First-principles data

| Compound | Symmetry | Theory | Remark | Electron effective mass m* [m_e] |
|---|---|---|---|---|
| Br1 H3 Sr2 | No. 164 | r2SCAN | - | 0.52 |
| Br2 Cl4 K2 Mn1 | No. 139 | EV93 | - | 0.86 |
| MgCdO2 | Pmmn | TASK | - | 0.31 |
| Cu2InGaTe4 | I-42m | LMBJ | - | 0.19 |
| Bi1 Br4 S4 Sb3 | No. 1 | HSE06+D3(BJ) | - | 0.29 |
| Ag1 Br4 Cs5 | No. 139 | r2SCAN-L | - | 0.47 |
| As2 Be1 K2 Rb2 | No. 166 | TM | - | 0.27 |
| Hf3 S4 Se2 | No. 156 | rev-vdW-DF2 | - | 0.60 |
| As1 Ba2 O7 Sb1 | No. 74 | r2SCAN | - | 0.34 |
| KAlSeS | C2 | WC | - | 0.33 |
| Bi2 Rh2 S1 Se1 | No. 4 | AM05 | doubtful: the gap is so narrow that the bands may be inverted | 0.40 |
| NaAgCdSiO4 | I-4 | PBEsol | - | 0.37 |
| CaBi2O4 | R-3m | rVV10 | - | 1.80 |
| Ca2 Nb1 O6 Sc1 | No. 148 | r2SCAN | - | 0.95 |
| Ag2CuPS4 | I-4 | HSE12 | - | 0.25 |
| O4 Sb1 Ta1 | No. 30 | r2SCAN+D3(BJ)-ATM | doubtful | 2.05 |
| Ge5S2Se2Te | R3m | r2SCAN | doubtful: it relaxed to a cell whose proportions differ from the given one's by over 8% | 0.26 |
| Na1 O6 Pb2 Sc1 | No. 146 | MS2 | - | 0.39 |
| MgCd2HgSeTe3 | Cm | AM05 | - | 0.06 |
| Al1 Sb1 Se3 | No. 160 | r2SCAN+D3(BJ) | - | 0.30 |
| Ge1 O8 Si1 Sn2 | No. 12 | PBEsol | - | 0.23 |
| Pb5 S2 Se2 Te1 | No. 160 | LDA | doubtful | 0.13 |
| Ga2 Si1 Te1 | No. 122 | mTASK | - | 0.18 |
| As1 B4 P2 Sb1 | No. 160 | GFN1-xTB (tight binding) | - | 0.40 |
| Ce1 I1 N1 | No. 129 | r2SCAN+D3(BJ) | doubtful | 6.57 |
| As1 Cd1 La1 O1 | No. 129 | LDA | - | 0.16 |
| As1 Nb4 O16 Sb3 | No. 1 | r2SCAN | doubtful | 1.96 |
| scandium tantalate | No. 109 | HLE17 | doubtful | 1.20 |
| Na2 O2 Pd1 | No. 36 | HSE06 | doubtful | 1.25 |
| ScInSSe | R3m | mTASK | - | 0.39 |
| Li2TlGaS4 | I-4 | r2SCAN | - | 0.38 |
| Ba3 O2 P2 Se6 | No. 164 | PBEsol | - | 0.35 |